Compound	Space group	Case	Functional	Result
PtRhIrTi	Pmmm, orthorhombic	+1.5% uniaxial strain parallel to [100]	DFT (r2SCAN)	longest distance from Pt to its first shell of neighbours 2.740 Å; mean transverse strain -0.463 %
Pt₂MnMg	Pmmm, orthorhombic	external pressure of 1.5 GPa	DFT (r2SCAN)	longest distance from Pt to its first shell of neighbours 2.928 Å; change in volume -0.944 %